First-principles data

At the HSE06 on r²SCAN geometries level, cubic gallium antimonide [F-43m] (pure shear stress on the (110) plane in the [001] direction) (remark: the same calculation in r2SCAN missed its lab check; a rough estimate, from a coarse k-mesh) shows a theoretical strength in shear τth (estimated at the strain of the r²SCAN stress peak) of 10.4 GPa.
At the r²SCAN+rVV10 level, hexagonal tungsten diselenide [P6_3/mmc] (2H, (0001)[2-1-10] shear, all other stress components relaxed) (remark: this method missed its lab check) shows an ideal shear strength τ_max (first peak of true stress vs. strain) of 0.68 GPa and a τ_ideal/G of 0.043.
At the PBEsol level, cubic cobalt monosilicide [P2_13] (B20 structure, shear on the (001) plane in the [010] direction, all other stress components relaxed to zero) (remark: the same calculation in r2SCAN missed its lab check) shows an ideal shear strength τ_max (first peak of true stress vs. strain) of 16.0 GPa.
According to HSE06 on r²SCAN geometries, cubic barium fluoride [Fm-3m] (fluorite structure, (001)[100] shear, other stress components relaxed) (remark: the same calculation in r2SCAN missed its lab check; in r2SCAN an instability sets in before the peak) has a theoretical strength in shear τth (estimated at the strain of the r²SCAN stress peak) of 8.32 GPa.
At the RPBE level, orthorhombic hafnium disilicide [Cmcm] (C49-type, c < a < b, shear on the (010) plane in the [100] direction, all other stresses relaxed) (remark: the same calculation in r2SCAN missed its lab check) shows an ideal shear strength τ_max (first peak of true stress vs. strain) of 13.9 GPa.
At the PBEsol level, orthorhombic titanium disilicide [Cmcm] (C49 structure, axes a < c < b, shear on (001) along [100], all other stresses relaxed) (remark: the same calculation in r2SCAN missed its lab check; in r2SCAN an instability sets in before the peak) shows an ideal shear strength τ_max (first peak of true stress vs. strain) of 18.9 GPa.
At the HSE06 on r²SCAN geometries level, cubic silicon carbide [F-43m] (pure shear stress on the (110) plane in the [1-10] direction) (remark: the same calculation in r2SCAN missed its lab check; another distortion may set in much earlier) shows a theoretical strength in shear τth (estimated at the strain of the r²SCAN stress peak) of 45.3 GPa.
According to PBEsol, tetragonal tantalum trialuminide [I4/mmm] (D0₂₂, shear on (001) along [010] at 8 GPa confining pressure, other stresses relaxed, stress and strain zeroed at the hydrostatic state) (remark: not checked against measurements; in r2SCAN an instability sets in before the peak) has an ideal shear strength τ_max (first peak of true stress vs. strain) of 21.8 GPa and a critical engineering shear strain at the stress peak of 28 %.